We ran mBJ on AlNbO$_{4}$ (P-4m2, tetragonal) (at 6 gigapascals) (remark: doubtful) and found that its mean electron effective mass is 0.93 electron masses.
We ran DFT-PBE on YSc6InN8 (C2/m) and found that its mean electron effective mass is 0.28 electron masses.
When PbTiO$_{3}$ (Pm-3m, cubic) (in the PbSnO$_{3}$ lattice) is calculated with revTPSS (remark: doubtful), the mean electron effective mass is 0.74 electron masses.
When Sc$_{2}$InAlN$_{4}$ (R-3m, rhombohedral) ((0001) in-plane biaxial strain of -1.2%) is calculated with DFT-PBEsol, the mean electron effective mass is 0.50 electron masses.